Computed values

| crystal | symmetry | method | result |
|---|---|---|---|
| La3BiO7 | Cmcm | HSE06 with spin-orbit coupling where it matters, at 300 K | density-of-states mass of the holes in HSE06 3.02 mₑ; density-of-states mass of the electrons in HSE06 0.74 mₑ |
| BiSe2 | C2/m | HSE06 | density-of-states mass of the holes in HSE06 0.61 mₑ; complexity factor of the holes in HSE06 3.1; hole mass in HSE06, in the lightest direction 0.19 mₑ; hole mass in HSE06, in the heaviest direction 1.94 mₑ; least vertical distance from the holes' band to the next, near its edge, in HSE06 0.14 eV; assured complexity factor of the holes in HSE06 3.1 |
| Rb2P3 | Fmmm | HSE06 with spin-orbit coupling where it matters, at 300 K | density-of-states mass of the holes in HSE06 0.83 mₑ |
| irarsite (IrAsS) | P2_13 | HSE06 with spin-orbit coupling where it matters, at 300 K | density-of-states mass of the holes in HSE06 1.77 mₑ |
| ZrSe3 | P2_1/m | HSE06 | density-of-states mass of the holes in HSE06 0.90 mₑ; complexity factor of the holes in HSE06 2.2; hole mass in HSE06, in the lightest direction 0.21 mₑ; hole mass in HSE06, in the heaviest direction 2.48 mₑ; least vertical distance from the holes' band to the next, near its edge, in HSE06 0.23 eV; assured complexity factor of the holes in HSE06 2.2 |
| ZnAlSbTe | Pmn21 | HSE06 with spin-orbit coupling where it matters, at 300 K | density-of-states mass of the holes in HSE06 0.48 mₑ |
| Sr3GeO | Pnma | HSE06 with spin-orbit coupling where it matters, at 300 K | density-of-states mass of the holes in HSE06 0.38 mₑ; density-of-states mass of the electrons in HSE06 0.28 mₑ |
| Zn2GeS4 | I-4 | HSE06 with spin-orbit coupling where it matters, at 300 K | density-of-states mass of the holes in HSE06 1.34 mₑ; density-of-states mass of the electrons in HSE06 0.27 mₑ |
| hemusite (Cu6SnMoS8) | - | HSE06 with spin-orbit coupling where it matters, at 300 K | density-of-states mass of the holes in HSE06 2.21 mₑ |
| Na3InS3 | C2/c | HSE06 with spin-orbit coupling where it matters, at 300 K | density-of-states mass of the holes in HSE06 2.22 mₑ |
| CuInSeS | I2_12_12_1 | HSE06 with spin-orbit coupling where it matters, at 300 K | density-of-states mass of the holes in HSE06 1.09 mₑ |
| HgGa2Se2 | R-3m | HSE06 with spin-orbit coupling where it matters, at 300 K | density-of-states mass of the holes in HSE06 1.00 mₑ |
| ordered In0.125Ga0.875N | Cm | HSE06 | density-of-states mass of the holes in HSE06 2.03 mₑ; complexity factor of the holes in HSE06 1.4; hole mass in HSE06, in the lightest direction 1.45 mₑ; hole mass in HSE06, in the heaviest direction 2.05 mₑ; least vertical distance from the holes' band to the next, near its edge, in HSE06 0.01 eV; assured complexity factor of the holes in HSE06 1.4 |
| Ag2BeSnSe4 | I-42m | HSE06 | density-of-states mass of the holes in HSE06 0.42 mₑ; complexity factor of the holes in HSE06 0.7; hole mass in HSE06, in the lightest direction 0.48 mₑ; hole mass in HSE06, in the heaviest direction 0.63 mₑ; least vertical distance from the holes' band to the next, near its edge, in HSE06 0.14 eV; assured complexity factor of the holes in HSE06 0.7 |